- H-transfer step from adsorbed CH₂CHCH₂ to the Ir(111) surface, CH₂CHCH₂* → CH₂CHCH* + H*: r2SCAN+rVV10//rev-vdW-DF2 (remark: the same calculation in rev-vdW-DF2 missed its lab check) ETS − EIS, with the adsorbed reactant as initial state 0.43 eV